Within r2SCAN+rVV10//rev-vdW-DF2, the reaction Al(CH3)2Cl* → Al(CH3)Cl* + CH3* on Al-terminated γ-TiAl(110) precovered with 8.8 CH3 per nm² (simulation cell of 1.37 nm² in the surface plane) (remark: the same calculation in rev-vdW-DF2 missed its lab check on clean surfaces' barriers; the layer has a lower arrangement that the search missed; the barrier may be too high, as the path starts above the reactants' lowest state; the saddle has no imaginary mode on a rigid slab; the surface itself rearranges; counts from the reactant's rearranged layer; the top may be too high, as its layer is in a higher form than the reactant's; the search may have missed a lower arrangement of the layer; may include a further rebuilding of the surface; the layer is metastable; DFT didn't follow the whole path; the slab's lower magnetic state isn't used; it binds differently on the clean surface) is found to have an energy of the transition state less that on the clean surface, both relative to the gas of 1.24 eV.
hydrogen loss from adsorbed CH3CH(CH3)OH (CH3CH(CH3)OH* → CH3CH(CH3)O* + H*) on the Ru(0001) slab carrying 1.9 preadsorbed C5H4Me groups per nm² (simulation cell of 1.59 nm² in the surface plane) was studied in RPBE//rev-vdW-DF2 (remark: the clean surface's cell may differ in width), where its energy of the transition state less that on the clean surface, both relative to the gas equals 0.09 eV.
CH3CH2I(a) → CH2CH2I(a) + H(a) on the Mo(110) surface with a preadsorbed iodine density of 5.3 atoms/nm² (simulation cell of 1.12 nm² in the surface plane) was studied in RPBE//rev-vdW-DF2 (remark: the barrier may be too high, as the path starts above the reactants' lowest state; the clean surface's value is doubtful; the saddle is mainly another motion than the bond's breaking; further bonds break past the saddle), where its energy of the transition state less that on the clean surface, both relative to the gas equals 1.55 eV.
Within optB88-vdW//rev-vdW-DF2, the surface reaction Rh(hfac)(CO)2* -> Rh(hfac)(CO)* + CO* over the (111) facet of Rh precovered with 11.4 Al per nm² (1.57 nm² cell, hfac: hexafluoroacetylacetonate) (remark: the same calculation in rev-vdW-DF2 missed its lab check on clean surfaces' barriers; the layer has a lower arrangement that the search missed; the surface itself rearranges; the search may have missed a lower arrangement of the layer; it binds differently on the clean surface) is found to have an energy of the transition state less that on the clean surface, both relative to the gas of -1.98 eV.
Within optB88-vdW//rev-vdW-DF2, the reaction SiH3N(CH3)2* → N(CH3)2* + SiH3* on Si-terminated PtSi(011) (axes b < a < c) precovered with 6.3 Cl per nm² (simulation cell of 1.58 nm² in the surface plane) (remark: the same calculation in rev-vdW-DF2 missed its lab check on clean surfaces' barriers; the surface itself rearranges; it binds differently on the clean surface) is found to have an energy of the transition state less that on the clean surface, both relative to the gas of 1.57 eV.
the Co(CH2CHCH2)(CO)3* → Co(CH2CHCH)(CO)3* + H* step on Si-terminated CoSi2(111) at a CH2CHCH2 precoverage of 6.1 nm⁻² (simulation cell of 1.49 nm² in the surface plane) was studied in r2SCAN+rVV10//rev-vdW-DF2 (remark: the same calculation in rev-vdW-DF2 missed its lab check on clean surfaces' barriers; the surface itself rearranges; it binds differently on the clean surface), where its energy of the transition state less that on the clean surface, both relative to the gas equals 2.56 eV.
Within r2SCAN+rVV10//rev-vdW-DF2, the reaction Ir(C2H4)2(acac)* + O* → Ir(CH3C(O)CC(CH3)O)(C2H4)2* + OH* on Ir(111) precovered with 7.4 O per nm² (1.61 nm² cell, acac: acetylacetonate) (remark: the same calculation in rev-vdW-DF2 missed its lab check on clean surfaces' barriers; the clean surface's cell may differ in width) is found to have an energy of the transition state less that on the clean surface, both relative to the gas of 1.32 eV.
the reaction Ni(acac)2* → Ni(CH3C(O)CHC(CH2)O)(acac)* + H* on Ni/Si-terminated NiSi(111) precovered with 3.9 I per nm² (1.54 nm² cell, acac: acetylacetonate) was studied in r2SCAN+rVV10//rev-vdW-DF2 (remark: the same calculation in rev-vdW-DF2 missed its lab check on clean surfaces' barriers; it binds differently on the clean surface), where its energy of the transition state less that on the clean surface, both relative to the gas equals 1.60 eV.
the reaction Ni(iPr-amd)2* → Ni(CH3CH(CH3)NC(CH3)NC(CH3)CH3)(iPr-amd)* + H* on Al/Ni-terminated NiAl(110) precovered with 4.9 C2H5 per nm² (1.64 nm² cell, iPr-amd: N,N'-diisopropylacetamidinate) was studied in optB88-vdW//rev-vdW-DF2 (remark: the same calculation in rev-vdW-DF2 missed its lab check on clean surfaces' barriers; the barrier may be too high, as the path starts above the reactants' lowest state; the clean surface was searched harder than the layer; it binds differently on the clean surface), where its energy of the transition state less that on the clean surface, both relative to the gas equals 1.48 eV.
Within optB88-vdW//rev-vdW-DF2, SiH3Cl* dissociation into SiH3* and Cl* on Si-terminated NbSi2(10-12) with 5.2 preadsorbed I atoms per nm² (simulation cell of 1.53 nm² in the surface plane) (remark: the same calculation in rev-vdW-DF2 missed its lab check on clean surfaces' barriers; the saddle has no imaginary mode on a rigid slab; the surface itself rearranges; the layer rearranges into a higher form than its reference, and a lower one may exist; it binds differently on the clean surface) is found to have an energy of the transition state less that on the clean surface, both relative to the gas of 0.51 eV.
the elementary step SiH2I2* → SiH2I* + I* on the F-precovered (5.1 per nm²) Si-terminated IrSi(011) surface, axes b < a < c (simulation cell of 1.57 nm² in the surface plane) was studied in RPBE//rev-vdW-DF2 (remark: the clean surface's value is doubtful), where its energy of the transition state less that on the clean surface, both relative to the gas equals 1.00 eV.
Within r2SCAN+rVV10//rev-vdW-DF2, the reaction SiH3CH3* → CH3* + SiH3* on Co/Si-terminated CoSi(100) precovered with 13.7 Si per nm² (1.17 nm² cell) (remark: the same calculation in rev-vdW-DF2 missed its lab check on clean surfaces' barriers; the clean surface was searched harder than the layer; the slab's lower magnetic state isn't used; it binds differently on the clean surface; the clean surface's value is doubtful) is found to have an energy of the transition state less that on the clean surface, both relative to the gas of 1.88 eV.
Within optB88-vdW//rev-vdW-DF2, the reaction Cu(dmap)2* → Cu(dmap)* + dmap* on Al-terminated θ-CuAl2(001) precovered with 1.1 dmap per nm² (1.83 nm² cell, dmap: 1-dimethylamino-2-propoxide) (remark: the same calculation in rev-vdW-DF2 missed its lab check on clean surfaces' barriers; the surface itself rearranges; it binds differently on the clean surface; the clean surface's value is doubtful) is found to have an energy of the transition state less that on the clean surface, both relative to the gas of 0.40 eV.
the reaction SiF* → F* + Si* on Si-terminated tetragonal WSi2(112) precovered with 16.9 Si per nm² (simulation cell of 1.24 nm² in the surface plane) was studied in optB88-vdW//rev-vdW-DF2 (remark: the same calculation in rev-vdW-DF2 missed its lab check on clean surfaces' barriers; the layer has a lower arrangement that the search missed; the surface itself rearranges; counts from the reactant's rearranged layer), where its energy of the transition state less that on the clean surface, both relative to the gas equals -0.02 eV.
the reaction Ta(CH3)3Cl2* → Ta(CH3)3Cl* + Cl* on Al-terminated Al3Ta(110) precovered with 7.2 Cl per nm² (1.4 nm² cell) was studied in rev-vdW-DF2 (remark: this method missed its lab check on clean surfaces' barriers; the layer has a lower arrangement that the search missed; the barrier may be far too high, as the path may not begin at the reactant's lowest pose; the surface itself rearranges; counts from the reactant's rearranged layer; may include a further rebuilding of the surface; only an estimate, as no saddle converged; it binds differently on the clean surface), where its energy of the transition state less that on the clean surface, both relative to the gas equals 1.28 eV.
Within RPBE//rev-vdW-DF2, the reaction NiCp(NO)* → Ni(Cp)* + NO* on Si-terminated NiSi2(111) precovered with 5.2 I per nm² (simulation cell of 1.15 nm² in the surface plane) (remark: it binds differently on the clean surface) is found to have an energy of the transition state less that on the clean surface, both relative to the gas of 1.56 eV.
Within RPBE//rev-vdW-DF2, dissociation of adsorbed AlCl2F into AlCl2* and F* on the Al/Ir-terminated (110) surface of IrAl at a F precoverage of 11.7 nm⁻² (simulation cell of 1.02 nm² in the surface plane) (remark: the layer has a lower arrangement that the search missed; the surface itself rearranges; the layer rearranges into a higher form than its reference, and a lower one may exist; may include a further rebuilding of the surface; only an estimate, as no saddle converged; the clean surface's value is doubtful) is found to have an energy of the transition state less that on the clean surface, both relative to the gas of 1.49 eV.
the reaction SiH3CH3* → CH3* + SiH3* on Si-terminated tetragonal MoSi2(112) precovered with 19.4 Mo per nm² (simulation cell of 1.24 nm² in the surface plane) was studied in r2SCAN+rVV10//rev-vdW-DF2 (remark: the same calculation in rev-vdW-DF2 missed its lab check on clean surfaces' barriers; the clean surface was searched harder than the layer; it binds differently on the clean surface), where its energy of the transition state less that on the clean surface, both relative to the gas equals -2.98 eV.
the reaction AlH3(N(CH3)3)* → AlH3* + N(CH3)3* on Al/Sc-terminated Al3Sc(111) precovered with 2.5 (MeCp) per nm² (simulation cell of 2.03 nm² in the surface plane) was studied in optB88-vdW//rev-vdW-DF2 (remark: the same calculation in rev-vdW-DF2 missed its lab check on clean surfaces' barriers; the surface itself rearranges; the layer rearranges into a higher form than its reference, and a lower one may exist; may include a further rebuilding of the surface; it binds differently on the clean surface; the clean surface's cell may differ in width), where its energy of the transition state less that on the clean surface, both relative to the gas equals 0.44 eV.
SiH2I2* → SiH2I* + I* on Si-terminated C54-TiSi2(111) (8.8 preadsorbed Si/nm²) (simulation cell of 1.36 nm² in the surface plane) was studied in r2SCAN+rVV10//rev-vdW-DF2 (remark: the same calculation in rev-vdW-DF2 missed its lab check on clean surfaces' barriers; the clean surface was searched harder than the layer; the clean surface's value is doubtful), where its energy of the transition state less that on the clean surface, both relative to the gas equals 0.01 eV.
TaBr5* + H* → TaBr4* + HBr* on Si-terminated TaSi2(10-12) with a H precoverage of 13.8 per nm² (simulation cell of 1.53 nm² in the surface plane) was studied in optB88-vdW//rev-vdW-DF2 (remark: the same calculation in rev-vdW-DF2 missed its lab check on clean surfaces' barriers; the barrier may be too high, as the path starts above the reactants' lowest state; the layer rearranges into a higher form than its reference, and a lower one may exist; it binds differently on the clean surface), where its energy of the transition state less that on the clean surface, both relative to the gas equals 1.35 eV.
Within RPBE//rev-vdW-DF2, the surface reaction MoO2Cl2* + Si* ⟶ MoO2Cl* + SiCl* over Si-terminated Mo3Si(110) with 8.9 nm⁻² of preadsorbed Si (simulation cell of 1.35 nm² in the surface plane) (remark: the surface itself rearranges; the layer rearranges into a higher form than its reference, and a lower one may exist; a lower path, on which other bonds change too, may exist; further bonds break past the saddle) is found to have an energy of the transition state less that on the clean surface, both relative to the gas of 0.40 eV.
the reaction HI* → H* + I* on Ni-terminated δ-Ni2Si(100) (axes b < a < c) precovered with 6.7 I per nm² (1.05 nm² cell) was studied in rev-vdW-DF2 (remark: this method missed its lab check on clean surfaces' barriers; the barrier may be too high, as the path starts above the reactants' lowest state; the saddle is mainly another motion than the bond's breaking; the clean surface's value is doubtful), where its energy of the transition state less that on the clean surface, both relative to the gas equals 0.42 eV.